Simulation summary

Q: What does HSE06 on r²SCAN geometries give for an O atom (bonded to 4 In; 3.55 Å from the defect) (the lower in coupling of 2 such) at interstitial H (charge -1; as H on metal; nearest metals In at 1.8 Å, Zn at 1.9 Å, In at 2.8 Å, Zn at 2.9 Å and In at 2.9 Å) in amorphous In-Zn-O with In:Zn = 5:1 (remark: such values missed their lab check; a learned potential made the glass; usually not the lowest form at this charge)?
A: The quadrupole coupling C_Q of ¹⁷O is 1.11 MHz.

Task: estimate the optB88-vdW//rev-vdW-DF2 result for Si₂H₆* → SiH₃SiH₂* + H* on Ru/Si-terminated CsCl-type RuSi(110) with 14.4 Si/nm² preadsorbed (0.97 nm² cell) (remark: the same calculation in rev-vdW-DF2 missed its lab check on clean surfaces' barriers; it binds differently on the clean surface).
Answer: energy of the transition state less that on the clean surface, both relative to the gas 2.26 eV

Q: What does HSE06 at r²SCAN's lattice give for O on N's site next to Zr on Al's site in wurtzite AlN [P63mc] (charge -1, Cs symmetry)?
A: The mean distance from O to 2 Al neighbours (for the defect's O) is 1.780 Å.

Q: What does harmonic transition-state theory on r²SCAN+rVV10//rev-vdW-DF2 give for the reaction HCHO* → CH2* + O* on Ir(111) precovered with 1.9 (EtCp) per nm² (1.61 nm² cell) (remark: the same calculation in rev-vdW-DF2 missed its lab check on clean surfaces' barriers)?
A: The log10 of the forward rate constant in s⁻¹ (200 °C) is 3.1, the log10 of the forward rate constant in s⁻¹ (300 °C) is 4.9 and the log10 of the forward rate constant in s⁻¹ (400 °C) is 6.1.